r²SCAN+rVV10 run on substitutional Na on the Li site at the 180° (11-20) domain wall of LiNbO3 (R3c), Y wall, q = 0, defect at rhombohedral fractional coordinates (0.25, 0.25, 0.25) of the non-polar parent, wall area per defect 82 Å² finished: minimum bond length at Na in the minimum-energy configuration at the domain wall = 2.16 Å, Bader charge of Na at its most stable site at the domain wall = 0.86 e, shortest bond length of Na in the energetically favoured domain = 2.15 Å, AIM charge of Na (Bader partitioning) in the domain of lowest energy = 0.86 e